When YbPb in P4/mmm, tetragonal is calculated with HSE06 (remark: doubtful), the density of states within about 0.2 eV of the Fermi level is 0.322 states/eV per atom and the mean Fermi velocity is 10.79 10⁵ m/s.
We ran HSE06 on the (110) surface of Hf3TaRh2 in P4/mmm (4.6 Å film) and found that its density of states within about 0.2 eV of the Fermi level is 0.654 states/eV per atom.
We ran TASK on a (110) film of SrZrPt2 (about 10 Å thick (on the ordered crystal's own axes)) and found that its density of states within about 0.2 eV of the Fermi level is 0.509 states/eV per atom.
When the (010) face of TiW2NbO8 in Cmm2, orthorhombic (10.3 Å film) is calculated with PBEsol, the density of states within about 0.2 eV of the Fermi level is 0.477 states/eV per atom.
We ran r2SCAN on a (100) film of IrSn4 (about 13 Å thick, with Ge for the outermost Sn) and found that its density of states within about 0.2 eV of the Fermi level is 0.405 states/eV per atom.
When the (100) face of SrRuSi2 in P21/m, monoclinic (9.0 Å film) is calculated with HSE12s, the density of states within about 0.2 eV of the Fermi level is 0.296 states/eV per atom.
When the (010) surface of Ca2GaAl2 in C2/m (6.7 Å film) is calculated with HSE06, the density of states within about 0.2 eV of the Fermi level is 0.314 states/eV per atom.
We ran BEEF-vdW on Fe4Pt3Pd2 in C2/m, monoclinic and found that its density of states within about 0.2 eV of the Fermi level is 0.780 states/eV per atom, its spin polarisation near the Fermi level is -65.58 % and its largest spin moment on one atom is 3.013 μB.
When SrCaAuAg in F-43m, cubic is calculated with rVV10, the density of states within about 0.2 eV of the Fermi level is 0.689 states/eV per atom and the mean Fermi velocity is 6.222 10⁵ m/s.
We ran r2SCAN+D3(BJ) on the (100) face of Sr2IrO3 in Immm, orthorhombic (3.6 Å film) and found that its density of states within about 0.2 eV of the Fermi level is 0.458 states/eV per atom.
We ran PBEsol on a film with its surfaces parallel to the (100) planes of ordered Mg0.25Zn0.75O (about 11 Å thick, with Cu for the outermost Zn) and found that its density of states within about 0.2 eV of the Fermi level is 0.350 states/eV per atom, its spin polarisation near the Fermi level is -1.81 % and its largest spin moment on one atom is 0.079 μB.
We ran r2SCAN+rVV10 on the (0001) face of Fe3Ni in R-3m, rhombohedral (4.8 Å film) and found that its density of states within about 0.2 eV of the Fermi level is 0.771 states/eV per atom, its spin polarisation near the Fermi level is -65.64 % and its largest spin moment on one atom is 3.134 μB.
We ran PBEsol on the (100) face of HoRu2Ge2 in I4/mmm, tetragonal (4.2 Å film) (remark: doubtful) and found that its density of states within about 0.2 eV of the Fermi level is 1.451 states/eV per atom and its spin polarisation near the Fermi level is -31.79 %.
When the (100) face of Nb6MoRu in I4/mmm, tetragonal (6.8 Å film) is calculated with HSE06 (remark: doubtful), the density of states within about 0.2 eV of the Fermi level is 0.773 states/eV per atom.
When the (10-10) face of CaY2Cu6 in P6/mmm, hexagonal (18.8 Å film) is calculated with SG4 (remark: doubtful), the density of states within about 0.2 eV of the Fermi level is 0.621 states/eV per atom.
When the (11-20) face of Ti4C2PSe in P-6m2, hexagonal (4.8 Å film) is calculated with PBEsol, the density of states within about 0.2 eV of the Fermi level is 0.627 states/eV per atom.